Simulation summary

Task: estimate the PET-OMat-S+D3(BJ) (machine-learned potential) result for Li3ClI2 in Imm2 (remark: without LO-TO splitting).
Answer: top optical phonon 380 cm-1

Task: estimate the r²SCAN result for Sn$_{7}$Se$_{5}$Te$_{2}$ in R$\bar{3}$m, rhombohedral (+2.25% shear strain between [11-20] and [0001]) (remark: without LO-TO splitting).
Answer: top optical phonon 153 cm-1

Q: What does GGA-PBEsol give for RbPtO$_{6}$Cl in P312, trigonal (remark: without LO-TO splitting)?
A: The top optical phonon is 727 cm-1.

Q: What does GGA-PBEsol give for SrZnAgSn$_{2}$ in I$\bar{4}$m2, tetragonal (remark: without LO-TO splitting)?
A: The top optical phonon is 179 cm-1.